Calculated properties

bare GaAs(110), band of the Mo-Cl stretch of Cl bonded to Mo (one mode per cell) at the reacting site after the step MoO2Cl2 → MoO2Cl* + Cl*, supercell cross-section 1.4 nm² by r2SCAN+rVV10 (remark: the product may have lower forms) => ν̃_harm 450 cm-1
bare (0001)-oriented Ru, band of the C-H stretch of CH2 bonded to three Ru (the lower in wavenumber of 2 such; one mode per cell) at the reacting site after the step Me* → CH2* + H* (earlier: Me is adsorbed alone), supercell cross-section 1.0 nm² by PBEsol (remark: the product may have lower forms) => mean length of the bonds involved in the stretch 1.238 Å